{"compound": "famatinite Cu3SbS4", "space_group": "I-42m", "method": "GGA-PBEsol", "lowest zone-center optical phonon frequency (negative if imaginary) [cm^-1]": 75.22}
{"compound": "Ca2Rh3Zn", "space_group": "R-3m", "method": "rev-vdW-DF2", "electronic density of states near the Fermi level (within about 0.4 eV) [states/eV per atom]": 0.864}